DFT results

- GeBiSbSe$_{4}$, ultrathin sheet, parallel-stacked bilayer with Se directly above non-interfacial Se: DFT (LDA) (remark: doubtful) E$_{vac}$ − E$_{F}$ 4.9 eV
- In$_{2}$GaAlSb$_{2}$As$_{2}$ [No. 6], m/n superlattice, m = 1, n = 1: DFT-PBE ρ 5.011 g/cc, average nearest-neighbor distance ⟨d$_{NN}$⟩ 2.605 Å, cell parameter a 7.206 Å, b 4.376 Å, c 7.563 Å, lattice parameter β (conventional cell) 90.08 degrees
- InGaSe$_{2}$, ultrathin sheet: DFT (LDA) calculated VBM–CBM gap 1.4 eV
- Zr2GeSiO8 [Pm]: DFT-PBEsol ρ 5.340 g/cc, average nearest-neighbor distance ⟨d$_{NN}$⟩ 1.905 Å, cell parameter a 4.544 Å, b 3.042 Å, c 9.249 Å, lattice parameter β (conventional cell) 90.48 degrees
- SnGe [No. 166]: SCAN (remark: doubtful: it includes the strain energy of another functional's geometry) heat of formation 0.1 eV atom⁻¹
- KLaRu$_{2}$O$_{6}$ [No. 123]: DFT-PBEsol cell parameter a 3.949 Å, c 7.640 Å, ρ 6.635 g/cc, average nearest-neighbor distance ⟨d$_{NN}$⟩ 2.091 Å, mean Ru–neighbor distance (6 nearest neighbors) 1.965 Å
- MoTe2, sheet: DFT (r2SCAN) (remark: doubtful: it includes the strain energy of another functional's geometry) heat of formation -0.3 eV atom⁻¹
- tungsten diselenide (WSe$_{2}$), ultrathin sheet: DFT (r2SCAN) (remark: doubtful: it includes the strain energy of another functional's geometry) heat of formation -0.6 eV atom⁻¹